Computed values

With GFN1-xTB (tight binding), we obtain for rhombohedral SnSi3Ge4 (space group No. 160) a volume of 24.2 Å³ per atom.

Calculations on TiWMoSi6 (space group Fmm2) with MACE-MPA-0 (machine-learned potential) yield a shear modulus (Hill average) of 157.1 GPa and a Young's modulus (Hill average) of 381.3 GPa.

Calculations on monoclinic Ta8Nb2Ge5 (space group No. 12) with WC (remark: doubtful: the cells may differ in a second way, such as a distortion that only some of them made, so their differences needn't come from the stated change) yield a density of states within about 0.4 eV of the Fermi level of 0.506 states/eV per atom.

Calculations on an atomically thin sheet of Ti3Se5S (under an in-plane biaxial strain of +1.5%) with DFT-PBE yield a work function of 5.39 eV.

With DFT-PBE, we obtain for tetragonal TiWO5 (space group No. 107) (at a pressure of 5 GPa) a lattice constant a of 5.150 Å, a lattice constant c of 9.030 Å, a density of 4.323 g/cm³, a mean distance to the nearest neighbour of 1.843 Å, a shortest distance from O to its first shell of neighbours of 1.802 Å and a longest distance from O to its first shell of neighbours of 1.881 Å.

With PET-OMat-S (machine-learned potential), we obtain for tetragonal KAuMnS2 (space group No. 119) (remark: not the ground state) a volume of 23.2 Å³ per atom.

With DFT-PBEsol, we obtain for rhombohedral InB4Sb5 (space group No. 160) (remark: doubtful) a density of states within about 0.2 eV of the Fermi level of 0.283 states/eV per atom.

With PBE+D3+SOC, we obtain for Ga3Al3AsP5 (space group P1) (at 2 GPa) a mean electron effective mass of 0.41 electron masses.

With PET-OMAD-S (machine-learned potential), we obtain for IrNiGeSi (space group Pmc21) (-0.5% uniaxial strain along [010]) a volume of 13.7 Å³ per atom.

With RPBE, we obtain for orthorhombic Ni2GeSi (space group No. 26) (ε_[100] = -2.4%, uniaxial) (remark: doubtful: it includes the strain energy of another functional's geometry) an energy relative to the unstrained cell of 2.262 meV/atom.

With GFN1-xTB (tight binding), we obtain for hexagonal SiSn (space group No. 194) (remark: doubtful: it relaxed to a cell whose proportions differ from the given one's by over 8%) a volume of 18.9 Å³ per atom.

Calculations on tetragonal Pb2TiNbO6 (space group No. 123) (at a pressure of 2.5 GPa) with rev-vdW-DF2 yield a theoretical band gap of 0.00 eV.

Calculations on 15R-SiC (+2.4% equibiaxial strain in (0001)) with GFN1-xTB (tight binding) yield a theoretical smallest direct gap of 3.115 eV. Experiment gives unstrained SiC (3C, F-43m) a smallest direct gap of 6.0 eV (298 K).

With MACE-MPA-0 (machine-learned potential), we obtain for tetragonal Ba2HfSi2O8 (space group No. 100) (remark: without LO-TO splitting) a highest zone-center phonon frequency of 1017 cm⁻¹.

Calculations on rhombohedral Sb2S3 (space group No. 166) (-1% equibiaxial strain in (0001)) with DFT (LDA) (remark: doubtful: the gap is so narrow that the bands may be inverted) yield a hole mass (harmonic mean over directions) of 0.236 m_e.

With DFT-r2SCAN, we obtain for orthorhombic Si5C4Ge (space group No. 44) (-2.25% equibiaxial strain in (001), other strain components zero) (remark: doubtful) an energy relative to the unstrained cell of 17.13 meV/atom.